At the r2SCAN level, cubic N8NbTi7 [Fm-3m] shows a density of 5.81 g/cc, a decomposition energy ΔEd (compound minus competing phases) of 27 meV/atom, a crystal binding energy relative to isolated atoms of 6.69 eV atom⁻¹ and a DOS at EF of 0.40 per eV per atom. At the r2SCAN level, tetragonal AsNaRu [P4/nmm] shows a density of 5.80 g/cc, a decomposition energy ΔEd (compound minus competing phases) of -71 meV/atom, a crystal binding energy relative to isolated atoms of 3.92 eV atom⁻¹ and a DOS at EF of 0.26 per eV per atom. According to r2SCAN, orthorhombic Ga4Pd3Y2 [Cmce] has a density of 7.95 g/cc, a decomposition energy ΔEd (compound minus competing phases) of 51 meV/atom, a crystal binding energy relative to isolated atoms of 4.35 eV atom⁻¹ and a DOS at EF of 0.48 per eV per atom. According to r2SCAN+rVV10, rhombohedral Au4K2Na [R-3m] has a density of 6.76 g/cc, a crystal binding energy relative to isolated atoms of 2.80 eV atom⁻¹ and a DOS at EF of 0.299 per eV per atom. According to r2SCAN+rVV10, tetragonal Al2GeTe [I-42d] has a density of 3.98 g/cc, a decomposition energy ΔEd (compound minus competing phases) of -1 meV/atom and a crystal binding energy relative to isolated atoms of 3.76 eV atom⁻¹. According to r2SCAN, orthorhombic Pt2SiU [Cmcm] has a density of 15.31 g/cc, a decomposition energy ΔEd (compound minus competing phases) of 42 meV/atom, a crystal binding energy relative to isolated atoms of 6.30 eV atom⁻¹ and a DOS at EF of 0.40 per eV per atom. At the r2SCAN level, tetragonal La2OY2 [P4/mmm] shows a density of 5.81 g/cc, a decomposition energy ΔEd (compound minus competing phases) of 61 meV/atom, a crystal binding energy relative to isolated atoms of 5.02 eV atom⁻¹ and a DOS at EF of 0.74 per eV per atom. According to PBEsol, rhombohedral C3Ga2Ta5 [R-3m] has a density of 13.44 g/cc, a decomposition energy ΔEd (compound minus competing phases) of 0 meV/atom and a DOS at EF of 0.22 per eV per atom. At the r2SCAN+rVV10 level, cubic HfInPd2 [Fm-3m] shows a density of 12.13 g/cc, a decomposition energy ΔEd (compound minus competing phases) of -33 meV/atom, a crystal binding energy relative to isolated atoms of 5.30 eV atom⁻¹ and a DOS at EF of 0.54 per eV per atom. At the rev-vdW-DF2 level, 1T-HfSe2 [P-3m1] shows a density of 7.48 g/cc and a decomposition energy ΔEd (compound minus competing phases) of -164 meV/atom. When it is measured, the density is 7.46 g/cm³. According to HSEsol, monoclinic Mg12PbSe24Zn11 [Pm] has a density of 4.37 g/cc and a decomposition energy ΔEd (compound minus competing phases) of 49 meV/atom. According to r2SCAN, hexagonal CaGe3O4 [P-62c] has a density of 4.57 g/cc, a decomposition energy ΔEd (compound minus competing phases) of 151 meV/atom and a crystal binding energy relative to isolated atoms of 4.92 eV atom⁻¹. At the r2SCAN+rVV10 level, orthorhombic O3PrV shows a density of 6.74 g/cc and a decomposition energy ΔEd (compound minus competing phases) of -116 meV/atom. Experimentally, it has a density of 6.759 g/cm³ (perovskite, from unit-cell volume). At the r2SCAN level, monoclinic CaO4Sr [C2] shows a density of 3.83 g/cc, a decomposition energy ΔEd (compound minus competing phases) of 18 meV/atom and a crystal binding energy relative to isolated atoms of 4.65 eV atom⁻¹. At the r2SCAN level, monoclinic AuCoTe4 [P2/m] shows a density of 8.07 g/cc, a decomposition energy ΔEd (compound minus competing phases) of -2 meV/atom, a crystal binding energy relative to isolated atoms of 3.00 eV atom⁻¹ and a DOS at EF of 0.20 per eV per atom. At the r2SCAN+rVV10 level, InGe3Bi [P21/m] shows a density of 7.62 g/cc, a decomposition energy ΔEd (compound minus competing phases) of 280 meV/atom, a crystal binding energy relative to isolated atoms of 3.21 eV atom⁻¹ and a DOS at EF of 0.43 per eV per atom. At the r2SCAN+rVV10 level, Ba6AgO2 [R-3] shows a density of 4.67 g/cc, a decomposition energy ΔEd (compound minus competing phases) of 171 meV/atom, a crystal binding energy relative to isolated atoms of 3.61 eV atom⁻¹ and a DOS at EF of 0.76 per eV per atom. At the r2SCAN level, CaCuSF [P4/nmm] shows a density of 4.29 g/cc, a decomposition energy ΔEd (compound minus competing phases) of 3 meV/atom and a crystal binding energy relative to isolated atoms of 4.73 eV atom⁻¹. At the HSE06 level, Mg2Mn3O8 [P63mc] shows a density of 4.31 g/cc and a decomposition energy ΔEd (compound minus competing phases) of 21 meV/atom. At the r2SCAN+rVV10 level, tetragonal K4Se4Si [P42/nmc] shows a density of 2.95 g/cc, a decomposition energy ΔEd (compound minus competing phases) of 20 meV/atom and a crystal binding energy relative to isolated atoms of 3.40 eV atom⁻¹. According to r2SCAN, cubic CuNiRuSi [F-43m] has a density of 8.96 g/cc, a decomposition energy ΔEd (compound minus competing phases) of 101 meV/atom, a crystal binding energy relative to isolated atoms of 5.17 eV atom⁻¹ and a DOS at EF of 0.44 per eV per atom. At the r2SCAN+rVV10 level, tetragonal Br2ClCsHg [P4/mmm] shows a density of 5.39 g/cc, a decomposition energy ΔEd (compound minus competing phases) of 18 meV/atom, a crystal binding energy relative to isolated atoms of 2.43 eV atom⁻¹ and a DOS at EF of 0.09 per eV per atom. According to r2SCAN, hexagonal Pb3Y5 [P63/mcm] has a density of 7.52 g/cc, a decomposition energy ΔEd (compound minus competing phases) of -73 meV/atom, a crystal binding energy relative to isolated atoms of 4.38 eV atom⁻¹ and a DOS at EF of 0.50 per eV per atom. At the r2SCAN level, orthorhombic RhSi31Y16 [Fmm2] shows a density of 4.33 g/cc, a decomposition energy ΔEd (compound minus competing phases) of 74 meV/atom, a crystal binding energy relative to isolated atoms of 5.12 eV atom⁻¹ and a DOS at EF of 0.45 per eV per atom. At the r2SCAN level, monoclinic Hf6NP2 [C2/m] shows a density of 12.45 g/cc, a decomposition energy ΔEd (compound minus competing phases) of 19 meV/atom, a crystal binding energy relative to isolated atoms of 6.70 eV atom⁻¹ and a DOS at EF of 0.43 per eV per atom. According to r2SCAN+rVV10, chalcopyrite CuGaTe2 [I-42d] has a density of 5.98 g/cc, a decomposition energy ΔEd (compound minus competing phases) of -34 meV/atom and a crystal binding energy relative to isolated atoms of 3.35 eV atom⁻¹. Experimentally, CuGaTe2 (I-42d) has a density of 5.99 g/cm³ (chalcopyrite) and a cohesive energy of 3.239 eV per atom (heat of atomization). At the r2SCAN level, orthorhombic BCaO4Y [Pnma] shows a density of 3.77 g/cc, a decomposition energy ΔEd (compound minus competing phases) of -8 meV/atom and a crystal binding energy relative to isolated atoms of 6.78 eV atom⁻¹. According to HSEsol, cubic GeTe [F-43m] has a density of 4.53 g/cc. As measured, GeTe (rhombohedral, low-temperature, R3m) has a density of 6.29 g/cm³ (x-ray density). According to r2SCAN, orthorhombic BRe2Ta [Cmcm] has a density of 17.93 g/cc, a decomposition energy ΔEd (compound minus competing phases) of 20 meV/atom, a crystal binding energy relative to isolated atoms of 7.78 eV atom⁻¹ and a DOS at EF of 0.25 per eV per atom. At the r2SCAN+rVV10 level, tetragonal AgGaMg2Te4 [I-42m] shows a density of 4.81 g/cc, a decomposition energy ΔEd (compound minus competing phases) of 14 meV/atom and a crystal binding energy relative to isolated atoms of 3.12 eV atom⁻¹. At the r2SCAN level, ScSbS3 [Pnma] shows a density of 3.69 g/cc, a decomposition energy ΔEd (compound minus competing phases) of 0 meV/atom and a crystal binding energy relative to isolated atoms of 4.32 eV atom⁻¹. According to r2SCAN+rVV10, orthorhombic Mg5Rh6Sb [Immm] has a density of 8.04 g/cc, a decomposition energy ΔEd (compound minus competing phases) of -14 meV/atom, a crystal binding energy relative to isolated atoms of 4.48 eV atom⁻¹ and a DOS at EF of 0.30 per eV per atom.